Computed values

## BaHfSb2O8 (space group P-3m1)
PBEsol results
volume: 17.7 Å³ per atom

## GeSb2Te4 (space group R-3m), +3% biaxial strain in the (0001) plane
PBEsol results
volume: 29.2 Å³ per atom